Computed values

At the r2SCAN shifted to the HSE06 gap level, HoBi(AsO₄)₂ (I4̄m2, #119) (remark: 4f levels left out) shows a photon energy at which the direct absorption coefficient reaches 1 μm⁻¹ of 4.72 eV, a theoretical blueshift of the absorption onset from the bandgap of 0.00 eV, a photon energy at which the direct absorption coefficient reaches 10 μm⁻¹ of 5.10 eV, an α_direct at λ = 589 nm of 0.00 per μm and an ideal solar cell efficiency for a 0.5 μm thick absorber with direct absorption only of 0.0 %. According to r2SCAN shifted to the HSE06 gap + SOC, CsRbIn₂I₈ (R3̄, #148) has a photon energy at which the direct absorption coefficient reaches 1 μm⁻¹ of 3.22 eV, a theoretical blueshift of the absorption onset from the bandgap of 0.04 eV, a photon energy at which the direct absorption coefficient reaches 10 μm⁻¹ of 3.61 eV, an α_direct at λ = 589 nm of 0.00 per μm and an ideal solar cell efficiency for a 0.5 μm thick absorber with direct absorption only of 2.7 %. According to r2SCAN+U shifted to the HSE06 gap, Ni2(OH)3Cl (R-3m) has a photon energy at which the direct absorption coefficient reaches 1 μm⁻¹ of 5.13 eV, a theoretical blueshift of the absorption onset from the bandgap of 1.02 eV, a photon energy at which the direct absorption coefficient reaches 10 μm⁻¹ of 5.95 eV, an α_direct at λ = 589 nm of 0.00 per μm and an ideal solar cell efficiency for a 0.5 μm thick absorber with direct absorption only of 0.0 %. According to r2SCAN+rVV10 shifted to the HSE06 gap, C₁₃H₉N₃O₅ (P2₁, #4) has a photon energy at which the direct absorption coefficient reaches 1 μm⁻¹ of 3.06 eV, a theoretical blueshift of the absorption onset from the bandgap of 0.09 eV, a photon energy at which the direct absorption coefficient reaches 10 μm⁻¹ of 3.22 eV, an α_direct at λ = 589 nm of 0.00 per μm and an ideal solar cell efficiency for a 0.5 μm thick absorber with direct absorption only of 3.7 %. At the r2SCAN shifted to the HSE06 gap level, Na5Nd4Si4O16F (I-4) (remark: 4f levels left out) shows a photon energy at which the direct absorption coefficient reaches 1 μm⁻¹ of 6.70 eV, a theoretical blueshift of the absorption onset from the bandgap of 0.37 eV, a photon energy at which the direct absorption coefficient reaches 10 μm⁻¹ of 7.39 eV, an α_direct at λ = 589 nm of 0.00 per μm and an ideal solar cell efficiency for a 0.5 μm thick absorber with direct absorption only of 0.0 %. At the r2SCAN+rVV10 shifted to the HSE06 gap level, Rb2Y2SeS3 (P3m1) shows a photon energy at which the direct absorption coefficient reaches 1 μm⁻¹ of 3.67 eV, a theoretical blueshift of the absorption onset from the bandgap of 0.78 eV, a photon energy at which the direct absorption coefficient reaches 10 μm⁻¹ of 3.89 eV, an α_direct at λ = 589 nm of 0.00 per μm and an ideal solar cell efficiency for a 0.5 μm thick absorber with direct absorption only of 0.5 %. According to r2SCAN shifted to the HSE06 gap, CuS₃O₉ (Cc, #9) has a photon energy at which the direct absorption coefficient reaches 1 μm⁻¹ of 3.95 eV, a theoretical blueshift of the absorption onset from the bandgap of 0.02 eV, a photon energy at which the direct absorption coefficient reaches 10 μm⁻¹ of 4.33 eV, an α_direct at λ = 589 nm of 0.00 per μm and an ideal solar cell efficiency for a 0.5 μm thick absorber with direct absorption only of 0.0 %. At the r2SCAN shifted to the HSE06 gap level, Ba₈Al₁₀O₅(BO₃)₁₂ (P1̄, #2) shows a photon energy at which the direct absorption coefficient reaches 1 μm⁻¹ of 7.16 eV, a theoretical blueshift of the absorption onset from the bandgap of 0.91 eV, a photon energy at which the direct absorption coefficient reaches 10 μm⁻¹ of 7.90 eV, an α_direct at λ = 589 nm of 0.00 per μm and an ideal solar cell efficiency for a 0.5 μm thick absorber with direct absorption only of 0.0 %.